Simulation summary

* AlN, Sn substitutional on Al, q = +1: PBEsol (partly with r2SCAN force constants) + T-matrix (remark: not checked against measurements; the defect's scattering is probably a little low; a weak resonance can come from the cell's size) frequency of resonant phonon scattering 3.9 THz
* β-SiC, Ga substitutional on C, q = -1: PBEsol (partly with r2SCAN force constants) + T-matrix (remark: not checked against measurements; the defect's scattering is probably a little low; a weak resonance can come from the cell's size) frequency of resonant phonon scattering 4.5 THz
* beta-Si3N4, S substitutional on N, N site at Wyckoff position 2c (3-fold axis), q = +1: PBEsol (partly with r2SCAN force constants) + T-matrix (remark: not checked against measurements; the defect's scattering is probably a little low; a weak resonance can come from the cell's size; this method makes the pure crystal's conductivity far too high) frequency of resonant phonon scattering 4.9 THz
* C in Fd-3m, Se on C's site, charge +2: HSE06 (partly with r2SCAN force constants) + T-matrix (remark: not checked against measurements; from a small supercell, whose images affect the defect strongly) frequency of resonant phonon scattering 9.0 THz